Simulation summary

Q: What does transition-state theory on r2SCAN+rVV10 give for tricarbonyl(cycloheptatriene)molybdenum adsorbed on a full inhibitor layer of butylphosphonic acid (bound by BuPO3H2 → PC4H10O3* + ½ H2; 5.4 per nm²) on bare W(110) (1.48 nm² cell) (remark: not checked against measurements; with estimated vibrations)?
A: The Arrhenius activation energy of molecular desorption (250 °C) is 0.55 eV, the log10 of the rate constant of molecular desorption in s⁻¹ (150 °C) is 11.3 and the log10 of the rate constant of molecular desorption in s⁻¹ (250 °C) is 12.6.

Q: What does transition-state theory on HSE06-D3(BJ)//r2SCAN+rVV10 give for trichloro(cyclopentadienyl)hafnium adsorbed on a full inhibitor layer of butanethiol (bound by BuSH + OH* → C4H9S* + H2O; 3.3 per nm²) on amorphous HfO2 with 6.7 OH/nm² (A = 1.19 nm² per cell) (remark: not checked against measurements; one patch of a glass that a learned potential made; with estimated vibrations)?
A: The Arrhenius activation energy of molecular desorption (250 °C) is 1.52 eV, the log10 of the rate constant of molecular desorption in s⁻¹ (150 °C) is 0.8, the log10 of the rate constant of molecular desorption in s⁻¹ (250 °C) is 4.3 and the log10 of the rate constant of molecular desorption in s⁻¹ (350 °C) is 6.6.